First-principles data

At the HSE06 ΔSCF on r²SCAN geometries level, a Zn atom (neighbours O at 1.94, 1.95 and 1.96 Å; H at 1.78 Å; nearest metal Zn at 3.12 Å; 1.78 Å from the defect) at an O vacancy with two H 4.1 and 4.2 Å away (charge 0; as two H on metals; the missing O was bonded to 4 In; the metals nearest to the vacant site are In at 2.3 Å, In at 2.6 Å, In at 2.6 Å, In at 2.8 Å and Zn at 3.0 Å) in a-In-Zn-O (cation ratio In:Zn = 1:2) (remark: not checked against measurements; a learned potential made the glass) shows a core-level Zn 2p binding-energy shift (relative to its element's mean in the defect-free film) of 0.10 eV.
At the LAK ΔSCF on r²SCAN geometries level, a Zn atom (with a share of the trapped electrons; neighbours O at 1.98, 1.98 and 2.16 Å; nearest metal Zn at 2.51 Å; 1.51 Å from the defect) at an O vacancy (charge 0; the missing O was bonded to 1 In and 3 Zn; nearest metals Zn at 1.5 Å, Zn at 1.6 Å, Zn at 1.6 Å, In at 2.4 Å and Zn at 3.6 Å) in In-Ga-Zn oxide (amorphous, 1:1:4 metal atomic ratio) (remark: not checked against measurements; a learned potential made the glass) shows a core-level Zn 2p binding-energy shift (relative to its element's mean in the defect-free film) of 0.42 eV.
According to LAK ΔSCF on r²SCAN geometries, a random atom in a-Ga-Zn-O (cation ratio Ga:Zn = 1:2) (pristine) (remark: not checked against measurements; a learned potential made the glass) has a core-level Zn 2p binding-energy shift (relative to its element's mean in the defect-free film, mean over the 3 sites where it's bonded to 5 O) of 0.08 eV.
At the r²SCAN ΔSCF level, a Zn atom (neighbours O at 1.95, 1.97, 2.01 and 2.14 Å; nearest metal In at 3.12 Å) in a-In-Zn-O (cation ratio In:Zn = 2:1) (non-defective cell, melt-quench realization 7) (remark: not checked against measurements; a learned potential made the glass) shows a core-level Zn 2p binding-energy shift (relative to its element's mean in the defect-free film) of 0.10 eV.
At the PBEsol ΔSCF on r²SCAN geometries level, a zinc divacancy in sphalerite zinc monoselenide (charge -2, atom: Zn with 3 Se at 2.37 to 2.40 Å, 4.3 Å from the defect) (remark: such values missed their lab check, which had only other elements) shows a core-level Zn 2p binding-energy shift (relative to the perfect crystal) of 0.12 eV.
According to r²SCAN ΔSCF, a Zn atom (neighbours O at 1.98, 2.00 and 2.01 Å; H at 1.63 Å; nearest metal Ga at 2.77 Å; 1.63 Å from the defect) at interstitial H (charge -1; as H on metal; nearest metals Zn at 1.6 Å, Ga at 1.8 Å, Ga at 2.9 Å, Zn at 3.1 Å and Zn at 3.2 Å) in amorphous Ga-Zn oxide (Ga:Zn = 2:1) (remark: not checked against measurements; a learned potential made the glass; usually not the lowest form at this charge; without the cell's charged background, about 0.2 eV higher per unit of positive charge) has a core-level Zn 2p binding-energy shift (relative to its element's mean in the defect-free film) of -0.11 eV.
At the HSE06 ΔSCF on r²SCAN geometries level, a Zn atom (neighbours O at 1.93, 1.95 and 1.99 Å; H at 1.65 Å; nearest metal Zn at 2.73 Å; 1.65 Å from the defect) at an O vacancy holding one H (charge -1; as H on metal; the missing O was bonded to 2 In and 2 Zn; nearest metals In at 2.0 Å, Zn at 2.0 Å, In at 2.1 Å, Zn at 2.3 Å and Ga at 3.4 Å) in In-Ga-Zn oxide (amorphous, 2:1:2 metal atomic ratio) (remark: not checked against measurements; a learned potential made the glass; it may ionize in a larger cell; metals trap two of the electrons, and in HSE06 such forms are almost never as stable as charge +1; without the cell's charged background, about 0.2 eV higher per unit of positive charge) shows a core-level Zn 2p binding-energy shift (relative to its element's mean in the defect-free film) of 0.11 eV.
According to HSE06 ΔSCF on r²SCAN geometries, a Zn atom (with a share of the trapped electrons; neighbours O at 2.02, 2.05 and 2.19 Å; nearest metal Zn at 2.45 Å; 3.25 Å from the defect) at an O vacancy holding one H (charge -1; as H on metal; the missing O was bonded to 2 Ga and 1 Zn; nearest metals Ga at 1.6 Å, Zn at 2.0 Å, Ga at 2.9 Å, Zn at 3.0 Å and Zn at 3.3 Å) in a-Ga-Zn-O (cation ratio Ga:Zn = 1:5) (remark: not checked against measurements; a learned potential made the glass; metals trap two of the electrons, and in HSE06 such forms are almost never as stable as charge +1; without the cell's charged background, about 0.2 eV higher per unit of positive charge) has a core-level Zn 2p binding-energy shift (relative to its element's mean in the defect-free film) of -0.06 eV.